DFT results

At the HSE06 (partly with r2SCAN force constants) + T-matrix and Boltzmann transport level, a Zr-for-Ga substitution (Zr_Ga) in beta-gallia (direction-averaged, octahedral Ga position, defect charge +1, N_defect = 1 x 10^20 cm^-3, carrier scattering of phonons omitted) (remark: the same calculation in r2SCAN missed its lab check on dopants that give free carriers; the defect's scattering is probably a little low) shows a lattice thermal conductivity at 200 K of 23.0 W/(m K), a lattice thermal conductivity at 400 K of 10.7 W/(m K) and a lattice thermal conductivity at 600 K of 7.16 W/(m K).

According to CCSD(T)//ωB97X-D3(BJ), the gas-phase reaction e + Al(SiCl3)Cl2 → Al(SiCl3)Cl + Cl⁺ + 2e (remark: not checked against measurements) has a thermochemical threshold energy at 0 K of 17.86 eV.

At the r2SCAN-D4/SMD//B3LYP-D4 with no outer waters level, the aqueous conversion of [Fe(OH)2(H2O)3] (distorted trigonal bipyramidal, quintet) to [Fe(OH)2(H2O)] (trigonal planar, quintet) (water gained or lost referenced to the liquid) (remark: not checked against measurements) shows a standard Gibbs energy change at 25 °C of 8.8 kJ/mol.

According to r2SCAN+rVV10, antipolar orthorhombic (Pbca) HfO2 with Sn on 25% of the cation sites (stress-free, one quasi-random Hf24Sn8O64 cell) (remark: not checked against measurements) has a shortest edge of the pseudocubic cell of 4.991 Å, a middle edge of the pseudocubic cell of 5.049 Å and a longest edge of the pseudocubic cell of 5.208 Å.

At the PBEsol level, ZrO2 with the monoclinic P21/c structure, Er acceptors on 12.5% of the cation sublattice, O-site vacancies (3.12%) providing charge compensation (0 GPa, Zr28Er4O62 quasirandom supercell, single configuration) (remark: not checked against measurements) shows a mean optical permittivity of 5.11.

At the ωB97M-V/SMD//B3LYP-D4 level, the aqueous cleavage of the Si-N bond of Si(NHSiH3)(NH2)2-NHSiH3 (a cluster model of silicon nitride) by HF with H3O⁺ (3 further explicit waters, etchant at 1 mol/L, its parts already together, associative path) (remark: this method missed its lab check) shows a Gibbs energy of the reactant complex relative to the separated reactants (25 °C) of -27.9 kJ/mol, a Gibbs energy of the first transition state relative to the separated reactants (Si-F forms, 25 °C) of -16.5 kJ/mol, a Gibbs energy of the first intermediate relative to the separated reactants (adduct, 25 °C) of -108.0 kJ/mol, a Gibbs energy of the second transition state relative to the separated reactants (Si-O forms, 25 °C) of -59.8 kJ/mol, a Gibbs energy of the second intermediate relative to the separated reactants (adduct, 25 °C) of -88.3 kJ/mol and a Gibbs energy of the third intermediate relative to the separated reactants (adduct, 25 °C) of -62.1 kJ/mol.

According to TASK on r2SCAN geometries, β-Ga2O3 (C2/m) with F on 5.56% of the O sites (3.2×10²¹ cm⁻³) (periodic array of neutral dopants, site beside 3 Ga (1 of them tetrahedral), at the undoped r2SCAN lattice, site symmetry m, no spin-orbit coupling) (remark: not checked against measurements; another form is close in energy, and other methods may prefer it) has a Fermi level above the conduction band edge of 1.761 eV.

According to HISS, a Si-centred dangling bond with O₂Si back-bonds near the interface of SiO2 grown on Si(110) (1.4 Å into the amorphous SiO2 from interface 1, total charge 0, reaction: Si-H → H in one of that atom's back bonds) (remark: one path at one site in one model; the bonds that change differ from those named; the same calculation in HSE06 missed its lab check) has a reaction energy (final less initial state) of 1.93 eV.

According to r2SCAN+rVV10//rev-vdW-DF2, adsorbed CHC on the (10-11) surface of ruthenium (slab cell with a surface area of 0.93 nm²) has a mean formation energy per adsorbate (1.1 per nm², against CH4(g) and H2(g)) of 1.64 eV, a mean formation energy per adsorbate (2.2 per nm², against CH4(g) and H2(g)) of 1.65 eV, a mean formation energy per adsorbate (3.2 per nm², against CH4(g) and H2(g)) of 1.65 eV, a mean formation energy per adsorbate (4.3 per nm², against CH4(g) and H2(g)) of 1.79 eV, a mean formation energy per adsorbate (5.4 per nm², against CH4(g) and H2(g)) of 1.91 eV and a mean formation energy per adsorbate (6.5 per nm², against CH4(g) and H2(g)) of 2.06 eV.

At the HSE06-D3(BJ)//r2SCAN+rVV10 level, MoOF4 adsorbed on a full inhibitor layer of bis(dimethylamino)dimethylsilane (bound by SiMe2(NMe2)2 + H* → SiC4H12N* + C2H7N; 1.8 per nm²) on a-Al2O3 (7.2 OH/nm²) (in-plane cell area 1.11 nm²) (remark: not checked against measurements; includes a rearrangement of the surface; one patch of a glass that a learned potential made; the slab has a lower form) shows a molecular adsorption energy (negative if bound) of -1.38 eV.

At the ωB97M-V//ωB97X-D3(BJ) level, the gas-phase dissociation CF2ClI⁻ → CFClI + F⁻ (remark: not checked against measurements) shows a dissociation energy at 0 K of 2.92 eV.

At the r2SCAN + transition-state theory with r2SCAN vibrations level, the Au vacancy on Al/Au-terminated P21/m AuAl(10-1) (ideal cut, lowest-energy termination, cell with β = 92°) (remark: this method missed its lab check on pure metals' adatoms; a lower path may exist; this ideal face wouldn't be stable in equilibrium) shows a log10 of the defect's own diffusion coefficient in cm²/s at 300 °C (along [010]) of -6.7, a log10 of the surface mass-transport diffusivity δD in cm³/s at 100 °C (along [010], stoichiometric crystal) of -24.8, a log10 of the surface mass-transport diffusivity δD in cm³/s at 300 °C (along [010], stoichiometric crystal) of -19.8 and a log10 of the surface mass-transport diffusivity δD in cm³/s at 400 °C (along [010], stoichiometric crystal) of -18.5.